Computed values

r²SCAN ΔSCF on r²SCAN+rVV10 geometries gives a surface Ru atom (bonded to 2 H and 9 Ru, and to Si of the adsorbate; 1.0 Å below the adsorbate-free surface's top heavy atom) beside reacted SiH3Cl (split into ClHSi (on O and Ru) and 2 × H (on Ru)) on Ru(0001), with a quarter layer of O in hcp hollows (2×2) (coverage 0.99 per nm²) (remark: its lab check passed, but had no case like this; other products may be lower) a Ru 3d5/2 core-level binding energy relative to EF (calibrated against one experimental peak) of 279.80 eV, a XPS chemical shift of Ru 3d5/2 from the substrate component of -0.20 eV, a Ru 3d5/2 initial-state shift vs. the substrate line of -0.27 eV and a Ru 3d5/2 final-state shift vs. the substrate line of 0.07 eV. r²SCAN ΔSCF on r²SCAN+rVV10 geometries predicts that a surface Ru atom (bonded to 6 Al and 4 Ru, and to C of the adsorbate; 0.1 Å above the adsorbate-free surface's top heavy atom; one of 2 alike) beside intact adsorbed CH2 on clean RuAl(110) (adsorbate coverage of 1.00 per nm²) (remark: its lab check passed, but had no case like this; its calibration, in a metal, may not carry over) has a Ru 3d5/2 core-level binding energy relative to EF (calibrated against one experimental peak) of 278.97 eV.